Calculated properties

MS-PBEl run on CaHgBr2 (R-3m) finished: mean electron mass = 0.49 m_e
HSE06 run on TiTa2VSi8 (C2), neutral Si monovacancy (next to 2 Si, 4 Ta and 2 V), pure-element reservoirs, 36-atom supercell (remark: doubtful: it includes the strain energy of another functional's geometry) finished: defect formation energy = -0.90 eV
HSE06 run on NbMo3As6 (Cm) (remark: doubtful: it includes the strain energy of another functional's geometry) finished: energy of formation = -0.40 eV/atom
HSE06 run on Ba3Sr (Cmcm), neutral Ba monovacancy (next to 8 Ba), supercell of 32 atoms finished: density of states within about 0.4 eV of the Fermi level = 1.302 states/eV per atom
PBEsol run on Co4PtNiAl2 (C2/m), neutral Co vacancy (next to 4 Al, 4 Co, 3 Ni and 1 Pt), 32-atom cell finished: mean outward shift of the defect site's first shell of neighbours = -0.010 Å, largest shift of a host atom = 0.124 Å
EAM (force field) run on Ta4Pd (P-1) finished: shear modulus (Hill average) = 60.01 GPa, Young's modulus (Hill average) = 161.7 GPa, elastic constant C11 = 256.8 GPa, elastic constant C12 = 123.7 GPa, elastic constant C13 = 151.3 GPa, elastic constant C33 = 222.5 GPa
r2SCAN run on ScIn3AlN5 (Imm2) finished: volume = 14.2 Å³/atom
r2SCAN run on CaRuSn (P4/nmm), (100) surface, 9.0 Å film finished: work function = 3.61 eV